Calculated properties

| compound | space group | case | theory | remark | result |
|---|---|---|---|---|---|
| Nb₅MoSn₂ | P4̄m2 | - | r2SCAN+D3(BJ)-ATM | - | electronic DOS in a window of about ±0.4 eV centered on the Fermi energy 0.955 states/eV per atom |
| Ag7Al | P-1 | - | r2SCAN+D3(BJ) | - | electronic DOS in a window of about ±0.4 eV centered on the Fermi energy 0.260 states/eV per atom |
| Ra₂SrPtO₆ | Fm3̄m | - | r²SCAN | - | electronic DOS in a window of about ±0.4 eV centered on the Fermi energy 0.668 states/eV per atom |
| InAlS2 | C2/m | N substituting for S (2-fold site), 1 in 16 | PBEsol | - | electronic DOS in a window of about ±0.4 eV centered on the Fermi energy 0.102 states/eV per atom |
| C1b MnRhSb | - | silicon substituting for antimony, site fraction 1/8 | PBEsol | - | electronic DOS in a window of about ±0.4 eV centered on the Fermi energy 0.634 states/eV per atom; DOS spin polarization near E_F 17.25 %; total spin moment per cell 24.85 Bohr magnetons; maximum atom-resolved spin moment 3.728 Bohr magnetons |
| TaZnAl₂ | P4/mmm | neutral antisite tantalum on the zinc sublattice, 32-atom supercell | HSE06 | - | electronic DOS in a window of about ±0.4 eV centered on the Fermi energy 0.310 states/eV per atom |
| In₃NAsSb | Imm2 | cadmium substituting for indium (site 1 of 3), site fraction 1/15 | optPBE-vdW | - | electronic DOS in a window of about ±0.4 eV centered on the Fermi energy 0.169 states/eV per atom |
| Sn₈Ge₃Si₅ | Pm | phosphorus substituting for silicon (site 3 of 5), site fraction 1/10 | r2SCAN+rVV10 | - | electronic DOS in a window of about ±0.4 eV centered on the Fermi energy 0.141 states/eV per atom |
| HfPdGa | P-62c | Ni substituting for Pd (10-fold site), 1 in 12 | r2SCAN+rVV10 | - | electronic DOS in a window of about ±0.4 eV centered on the Fermi energy 0.365 states/eV per atom |
| Ti₃FePd₁₂ | P6̄m2 | neutral antisite iron on the titanium sublattice (site 2 of 2), 48-atom supercell | r²SCAN | - | electronic DOS in a window of about ±0.4 eV centered on the Fermi energy 0.492 states/eV per atom; DOS spin polarization near E_F -9.77 %; total spin moment per cell 18.38 Bohr magnetons; maximum atom-resolved spin moment 3.686 Bohr magnetons |
| LaZrCo10 | Pmmm | neutral Co vacancy (site 1 of 5), 24-atom cell | r²SCAN | - | electronic DOS in a window of about ±0.4 eV centered on the Fermi energy 0.934 states/eV per atom; DOS spin polarization near E_F -62.87 %; total spin moment per cell 27.78 Bohr magnetons; maximum atom-resolved spin moment 1.735 Bohr magnetons |
| HfZr3N2 | P-3m1 | neutral N vacancy (next to 2 Hf and 4 Zr), 36-atom cell | r2SCAN+SOC | - | electronic DOS in a window of about ±0.4 eV centered on the Fermi energy 0.662 states/eV per atom |
| MoPd9Ag2 | P4/mmm | neutral Pd vacancy (site 2 of 4), 24-atom cell | HSE06 | - | electronic DOS in a window of about ±0.4 eV centered on the Fermi energy 0.589 states/eV per atom |
| Zr₄GaSb | P4/mcc | zinc substituting for gallium, site fraction 1/4 | r²SCAN | - | electronic DOS in a window of about ±0.4 eV centered on the Fermi energy 0.687 states/eV per atom |
| OsRu₂Pd₄ | C2/m | - | HSE06 | - | electronic DOS in a window of about ±0.4 eV centered on the Fermi energy 0.804 states/eV per atom; Os₃Pd₄–Ru₃Pd₄ mixing energy (C2/m endmembers as reference) -8.969 meV atom⁻¹ |
| CaPt₃B | P6̄m2 | carbon substituting for boron, site fraction 1/6 | r²SCAN | - | electronic DOS in a window of about ±0.4 eV centered on the Fermi energy 0.237 states/eV per atom |
| antiperovskite La₃InN | - | neutral nitrogen monovacancy, 40-atom supercell | PBEsol | - | electronic DOS in a window of about ±0.4 eV centered on the Fermi energy 0.663 states/eV per atom |
| VW₂MoSi₈ | P4/mmm | antimony substituting for silicon (next to 5 Si, 4 V and 1 W), site fraction 1/32 | rev-vdW-DF2 | - | electronic DOS in a window of about ±0.4 eV centered on the Fermi energy 0.218 states/eV per atom |
| SrLa₂Bi₉ | P4/mmm | neutral lanthanum self-interstitial, 24-atom supercell | r2SCAN+SOC | doubtful | electronic DOS in a window of about ±0.4 eV centered on the Fermi energy 0.511 states/eV per atom |
| V₄SnC₂Se | P6̄m2 | boron substituting for carbon, site fraction 1/8 | HSE12 | - | electronic DOS in a window of about ±0.4 eV centered on the Fermi energy 0.281 states/eV per atom |
| NbWIr3Co3 | Amm2 | - | HSEsol | - | electronic DOS in a window of about ±0.4 eV centered on the Fermi energy 0.282 states/eV per atom; DOS spin polarization near E_F 4.93 %; maximum atom-resolved spin moment 1.755 Bohr magnetons |
| TiTaSn4 | I4/mcm | Nb substituting for Ti, 1 in 4 | PBEsol | - | electronic DOS in a window of about ±0.4 eV centered on the Fermi energy 0.664 states/eV per atom |
| TaMo4S10 | Cm | - | r2SCAN+D3(BJ) | - | electronic DOS in a window of about ±0.4 eV centered on the Fermi energy 0.216 states/eV per atom |
| TiNb₃Mo₅ | Imm2 | - | PBEsol | - | electronic DOS in a window of about ±0.4 eV centered on the Fermi energy 0.796 states/eV per atom; Nb₄Mo₅–Ti₄Mo₅ mixing energy (I4/mmm endmembers as reference) 2.193 meV atom⁻¹ |
| Sr2N2Cl | C2/c | neutral N vacancy, 30-atom cell | r2SCAN+D3(BJ)-ATM | - | electronic DOS in a window of about ±0.4 eV centered on the Fermi energy 0.365 states/eV per atom |
| UBi2 | P4/nmm | Mg substituting for Bi (5-fold site), 25% Mg | MS-B86bl | not the ground state | electronic DOS in a window of about ±0.4 eV centered on the Fermi energy 1.715 states/eV per atom; DOS spin polarization near E_F 76.08 %; total spin moment per cell 5.99 Bohr magnetons; maximum atom-resolved spin moment 2.723 Bohr magnetons |
| NbIr₃ | P6₃/mmc | - | r2SCAN+SOC | - | electronic DOS in a window of about ±0.4 eV centered on the Fermi energy 0.396 states/eV per atom |
| ScRh₆Ga₅ | C2/m | - | PBEsol | - | electronic DOS in a window of about ±0.4 eV centered on the Fermi energy 0.378 states/eV per atom |
| Nb₄ZnSi | P4/mcc | - | PBEsol | - | electronic DOS in a window of about ±0.4 eV centered on the Fermi energy 0.710 states/eV per atom; arithmetic mean of the Voigt and Reuss shear moduli 104.8 GPa; Young's modulus (Voigt–Reuss–Hill average) 265.4 GPa; elastic modulus C11 299.4 GPa; elastic modulus C12 135.9 GPa; elastic modulus C13 129.6 GPa |
| RuRh₂ | P3̄m1 | neutral ruthenium monovacancy, 27-atom supercell | MS2 | - | electronic DOS in a window of about ±0.4 eV centered on the Fermi energy 1.109 states/eV per atom |
| HfTi₄C₂N₃ | C2/m | neutral nitrogen monovacancy (next to 2 Hf and 4 Ti), 30-atom supercell | HISS | - | electronic DOS in a window of about ±0.4 eV centered on the Fermi energy 0.236 states/eV per atom |
| WGe₂ | I4/mmm | arsenic substituting for germanium, site fraction 1/18 | PBEsol | - | electronic DOS in a window of about ±0.4 eV centered on the Fermi energy 0.280 states/eV per atom |